Calculated properties

Within r2SCAN+rVV10 shifted to the HSE06 gap, NiC2N2H4S4 [P21/c] is found to have a refractive index at 589 nm (along b) of 1.92, a refractive index at 589 nm (nearly perpendicular to the ab plane) of 2.14 and a refractive index at 589 nm (at 6° from a) of 2.35. orthorhombic Mg3Au2Ga [Immm] was studied in r2SCAN, where its states at the Fermi level per eV per atom of its element (Au 5d) equals 0.055, its states at the Fermi level per eV per atom of its element (Ga 4s) equals 0.060 and its states at the Fermi level per eV per atom of its element (Ga 4p) equals 0.64. Within r2SCAN, tetragonal Nd2BiO2 [I4/mmm] is found to have an interband ε2 (0.5 eV) of 6.1, an interband ε2 (0.75 eV) of 1.4, an interband ε2 (1 eV) of 0.55, an interband ε2 (1.25 eV) of 0.26, an interband ε2 (1.5 eV) of 0.21 and an interband ε2 (2 eV) of 0.13. Within r2SCAN+rVV10, orthorhombic BaHfSe3 [C2221] is found to have a permittivity at 633 nm (ε1) of 8.5 and a permittivity at 633 nm (ε2) of 1.6. Within r2SCAN, cubic CuSbTe [P213] is found to have an interband ε2 (3 eV) of 13 and an interband ε2 (5 eV) of 7.4. cubic K8TiP4 [Fd-3m] was studied in r2SCAN+rVV10, where its volume equals 31.7 Å³ per atom. LaOsO5 [C2/c] was studied in r2SCAN, where its energy above hull equals 71 meV/atom, its cohesive energy equals 5.76 eV/atom, its density equals 6.34 g/cm³ and its formation energy with spin-orbit coupling equals -2.010 eV/atom. triclinic C30H34 [P-1] was studied in r2SCAN+rVV10, where its electrons per atom (filled shells, C 2p) equals 3.1, its band centre from the valence band top (filled shells, C 2p) equals -5.49 eV, its electrons per atom (filled shells, H 1s) equals 0.7 and its band centre from the valence band top (filled shells, H 1s) equals -5.47 eV. orthorhombic Ca4Ga3Sn [Pmm2] was studied in r2SCAN, where its resistivity times mean free path along worst axis equals 66.1 ×10⁻¹⁶ Ω m². MnP-type PdSn was studied in r2SCAN, where its interband ε2 (3 eV) equals 12 and its interband ε2 (5 eV) equals 7.7. monoclinic Cs3(SeO4)2 [C2] was studied in HSE06, where its calculated least direct gap equals 2.16 eV. Within r2SCAN, orthorhombic Pd5Ag [Pmmn] is found to have a net magnetic moment of 0.25 μB per atom.